Simulation summary

At the r²SCAN+rVV10 level, InGaS$_{2}$ (P-3m1) shows a cell volume per atom of 24 Å^3/atom. According to PET-MAD-S 1.6+D3(BJ) (machine-learned potential), Ga$_{12}$Te$_{9}$Se$_{2}$S (P31m) has a cell volume per atom of 28 Å^3/atom. According to PBE+D3(BJ), HfSTe (P3m1) has a cell volume per atom of 25 Å^3/atom. At the GGA-PBE level, PdPtGeSi (Pm) shows a cell volume per atom of 16 Å^3/atom.